First-principles data

| formula | space group | method | remark | energy of mixing from V5PtC2 and Mn5PtC2 in the Immm structure [meV/atom] |
|---|---|---|---|---|
| C2Mn4PtV | Immm | AM05 | doubtful: it includes the strain energy of another functional's geometry | -221.3 |